Simulation summary

HSE06 gives the Au_{i} defect in beta-molybdenum disilicide a minimum Au–Si interatomic distance in charge state +1 of 2.20 angstrom and a minimum Au–Si interatomic distance in charge state -1 of 2.21 angstrom.